Simulation summary

Sr3Ta5O15 (space group P4/mmm), compare: mixture by LDA against the same mixture -> energy in LDA above the mixture of its competing phases 6 meV per atom
K2PtBr4 (space group P4/mmm), compare: mixture by LDA against the same mixture -> energy in LDA above the mixture of its competing phases 45 meV per atom
Sr2Hf2Ta2O11 (space group P-1, #2), compare: mixture by LDA against the same mixture -> energy in LDA above the mixture of its competing phases 19 meV per atom
Cs4SrCl6 (space group R-3c), compare: mixture by LDA against the same mixture -> energy in LDA above the mixture of its competing phases 14 meV per atom